Calculations on a neutral vacant Pt site (VPt) in orthorhombic HfPtSi in Pnma (24-atom cell) with PBE yield an average outward relaxation of the first-neighbor shell around the defect of -0.045 Å and a largest displacement of a host atom of 0.132 Å.